Calculated properties

Formula  Case  Method  Remark  Result
gas-phase ligand exchange Ru(CH3)Cp(CO)2 + AlCl3 → RuCpCl(CO)2 + Al(CH3)Cl2  -  transition-state theory with Eckart tunneling on PW6B95-D3(BJ)//ωB97X-D3(BJ)  not checked against measurements  log10 of the high-pressure-limit rate constant (cm³ molecule⁻¹ s⁻¹) at 100 °C -18.9; log10 of the high-pressure-limit rate constant (cm³ molecule⁻¹ s⁻¹) at 200 °C -18.2; log10 of the high-pressure-limit rate constant (cm³ molecule⁻¹ s⁻¹) at 300 °C -17.6; log10 of the high-pressure-limit rate constant (cm³ molecule⁻¹ s⁻¹) at 400 °C -17.2
gas-phase oxidative addition Rh(hfac)(CO) + HCl → RhH(hfac)Cl(CO)  hfac: hexafluoroacetylacetonate  transition-state theory with Eckart tunneling on ωB97M-V//ωB97X-D3(BJ)  this method missed its lab check on rates; in ωB97M-V at 300 °C it's limited by collisions, so only an upper bound; overstated, as the saddle lies below the reactants; may be far slower at low pressure  log10 of the high-pressure-limit rate constant (cm³ molecule⁻¹ s⁻¹) at 100 °C -9.4; log10 of the high-pressure-limit rate constant (cm³ molecule⁻¹ s⁻¹) at 200 °C -9.4; log10 of the high-pressure-limit rate constant (cm³ molecule⁻¹ s⁻¹) at 300 °C -9.3; log10 of the high-pressure-limit rate constant (cm³ molecule⁻¹ s⁻¹) at 400 °C -9.4
gas-phase abstraction Cu(P(CH3)3)(acac) + CH3 → Cu(P(CH2)(CH3)2)(acac) + CH4  acac: acetylacetonate  transition-state theory with Eckart tunneling on PBE0-D3(BJ)//ωB97X-D3(BJ)  not checked against measurements  log10 of the high-pressure-limit rate constant (cm³ molecule⁻¹ s⁻¹) at 100 °C -17.2; log10 of the high-pressure-limit rate constant (cm³ molecule⁻¹ s⁻¹) at 200 °C -16.5; log10 of the high-pressure-limit rate constant (cm³ molecule⁻¹ s⁻¹) at 300 °C -16.0; log10 of the high-pressure-limit rate constant (cm³ molecule⁻¹ s⁻¹) at 400 °C -15.6
gas-phase reaction MoCp2 + B(OH)(OSiH3)2 → MoH(OB(OSiH3)2)Cp2  second reactant: a molecular model of boron's hydroxyl; surface modeled: silica  transition-state theory with Eckart tunneling on ωB97M-V//ωB97X-D3(BJ)  not checked against measurements; needs a change of spin, so may be far slower; another path, which needs no crossing of spins, may set the rate  log₁₀ k∞ at 100 °C (singlet PES, k∞ in cm³ molec⁻¹ s⁻¹) -22.5; log₁₀ k∞ at 200 °C (singlet PES, k∞ in cm³ molec⁻¹ s⁻¹) -21.3; log₁₀ k∞ at 300 °C (singlet PES, k∞ in cm³ molec⁻¹ s⁻¹) -20.4; log₁₀ k∞ at 400 °C (singlet PES, k∞ in cm³ molec⁻¹ s⁻¹) -19.8